Calculations on BaSrZn2Ge2 in P-3m1 with hybrid DFT (HSE06) yield an electronic density of states near the Fermi level (within about 0.2 eV) of 0.144 states/eV per atom.
With WC, we obtain for Mg4ZnSe5 in I4/m, tetragonal a minimum optical phonon frequency ω_min at the Γ point (imaginary modes negative) of 41.58 cm⁻¹.
With DFT (r2SCAN), we obtain for RaPtBr6 in R-3m, rhombohedral a minimum optical phonon frequency ω_min at the Γ point (imaginary modes negative) of -30.58 cm⁻¹.
With hybrid DFT (HSE06), we obtain for B3AlAsSb3 in R3m, rhombohedral a formation enthalpy of 0.30 eV atom⁻¹.